First-principles data

Compound & Symmetry & Case & Method & Wavenumber of the lowest-lying optical phonon at the Brillouin zone centre (negative if imaginary) [cm⁻¹] \\
\hline
Zn3SSeTe & P3m1 & - & revPBE+D3 & 31.57 \\
cuprite dicopper oxide & - & biaxially strained by +2.4% in the (001) plane & CHGNet 0.3.0 (machine-learned potential) & 32.97 \\